DFT results

| Compound | Symmetry | System | Functional | Remark | Result |
|---|---|---|---|---|---|
| Ba2LaAcO4Br2 | Amm2, No. 38 | - | TASK | doubtful | hole effective mass (harmonic mean over directions) 5.048 m₀ |
| Cd3Zn2Se3Te2 | Cm, No. 8 | uniaxial strain ∥ [100]: -1.5% | vdW-DF-cx | - | hole effective mass (harmonic mean over directions) 0.434 m₀ |
| Mo3Se5Te | Cm, No. 8 | - | GFN1-xTB (tight binding) | doubtful: it relaxed to a cell whose proportions differ from the given one's by over 8% | hole effective mass (harmonic mean over directions) 0.781 m₀ |
| MgCu2TiSe4 | I-4 | - | hybrid DFT (HSE06) | doubtful | hole effective mass (harmonic mean over directions) 1.068 m₀ |
| NaZnP | P-6m2, No. 187 | - | DFT (r2SCAN) | - | hole effective mass (harmonic mean over directions) 0.273 m₀; arithmetic mean of the Voigt and Reuss shear moduli 23.93 GPa; isotropic Young's modulus in the Voigt–Reuss–Hill (VRH) scheme 61.19 GPa; elastic stiffness coefficient c11 154.3 GPa; elastic stiffness coefficient c12 52.10 GPa |
| LiBaYICl5 | P1, No. 1 | same cell size and shape as LiBaBiICl5 | DFT (r2SCAN) | doubtful | hole effective mass (harmonic mean over directions) 4.088 m₀ |
| InVO4-V | - | -1% (100) biaxial strain | optB88-vdW | - | hole effective mass (harmonic mean over directions) 1.177 m₀ |
| HfNF | R-3m, No. 166 | - | DFT (r2SCAN) | - | hole effective mass (harmonic mean over directions) 1.370 m₀; arithmetic mean of the Voigt and Reuss shear moduli 69.43 GPa; isotropic Young's modulus in the Voigt–Reuss–Hill (VRH) scheme 186.7 GPa; elastic stiffness coefficient c11 335.8 GPa; elastic stiffness coefficient c12 165.0 GPa |
| ZnSn3O4 | P4mm, No. 99 | - | rev-vdW-DF2 | - | hole effective mass (harmonic mean over directions) 1.236 m₀ |
| InTaO4 | Cmcm | -2.4% biaxial strain in the (001) plane | AM05 | - | hole effective mass (harmonic mean over directions) 1.439 m₀ |
| Cd5Mg2Te7 | R3m, No. 160 | uniaxial strain ∥ [0001]: -1.6% | DFT (r2SCAN) | - | hole effective mass (harmonic mean over directions) 0.293 m₀; strain-induced change in total energy 1.491 meV atom⁻¹; uniaxial normal stress (compression negative) -0.791 GPa |
| KNa3I4 | Cmmm, No. 65 | - | r2SCAN-L | - | hole effective mass (harmonic mean over directions) 1.051 m₀ |
| delafossite CuGaO2 | R-3m, No. 166 | uniaxial strain ∥ [11-20]: -0.75% | DFT (r2SCAN) | doubtful | hole effective mass (harmonic mean over directions) 1.621 m₀ |
| Ca5P8 | C2/m, No. 12 | +2% (001) biaxial strain | MVS | - | hole effective mass (harmonic mean over directions) 0.779 m₀ |
| BeZn2Se2Te | P3m1, No. 156 | +1.5% (10-10) biaxial strain | GLLB-SC | - | hole effective mass (harmonic mean over directions) 0.322 m₀ |
| Cs2H2Te | C2/c, No. 15 | +1% (010) biaxial strain | r2SCAN+rVV10 | doubtful | hole effective mass (harmonic mean over directions) 2.104 m₀ |